Calculated properties

Q: What does r2SCAN on HSE06 geometries give for Zn incorporated on the Ga sublattice (Zn_Ga) in GaN (charge 0, spin 1/2, about Cs symmetry, nucleus: Ga with 4 N at 1.93 to 1.96 Å, 4.62 Å from the atom with the most spin, mean of 2 alike)?
A: The ⁶⁹Ga quadrupolar coupling constant CQ is -7.85 MHz and the atomic spin population (Voronoi partitioning) is 0.000 electrons.